1. Sr$_{3}$Ga$_{10}$TiO$_{20}$ (space group C2/m): r2SCAN average QTAIM atomic volume of Sr 18.1 Å3, average QTAIM atomic volume of Ga 8.4 Å3, average QTAIM atomic volume of Ti 6.8 Å3, average QTAIM atomic volume of O 14.6 Å3
2. Sc3Au2In3 (space group P-62m): r2SCAN imaginary dielectric function ε$_{2}$ (interband only) at 3 eV 14, imaginary dielectric function ε$_{2}$ (interband only) at 5 eV 7.2